First-principles data

Compound	Space group	System	Method	Electronic density of states near the Fermi level (within about 0.4 eV) [states/eV per atom]
LaAuCu4	F-43m	substitutional cadmium impurity at the gold site (Cd_Au), 1 in 4	r2SCAN+SOC	0.424